We ran r2SCAN meta-GGA on CaCoAl₄As₂ [R3̄m, rhombohedral] and found that its shear elastic modulus is 61 GPa and its Young's modulus is 146 GPa.